We ran r²SCAN on HSE06 geometries on Au(Al) in wurtzite AlN (charge +2, spin 1, about C3v symmetry, nucleus: N with 3 Al at 1.96 Å and 1 Au at 2.07 Å, 3.21 Å from the atom with the most spin) (remark: in a test radical the isotropic part was over 25% off the all-electron value) and found that its isotropic ¹⁴N hfcc is 1.85 MHz and its nitrogen-14 anisotropic hyperfine parameter (A∥ − a)/2 is -1.20 MHz.